Computed values

Compound	Space group	Functional	Result
C8H11N3O4	P21	r2SCAN+rVV10	mean atoms-in-molecules (AIM) charge on C 0.67 e; mean atoms-in-molecules (AIM) charge on H 0.33 e; mean atoms-in-molecules (AIM) charge on O -1.27 e; mean atoms-in-molecules (AIM) charge on N -1.33 e
Al1 Au1 Ba1 Zn2	No. 44	r²SCAN	barium electric field gradient (Vzz) -2.64 ×10²¹ V/m²; barium electric field gradient (EFG) asymmetry parameter 0.42; Ba NQCC (absolute value) 15.1 MHz; highest Ba NQR frequency 7.74 MHz; aluminum electric field gradient (Vzz) -0.96 ×10²¹ V/m²; aluminum electric field gradient (EFG) asymmetry parameter 0.15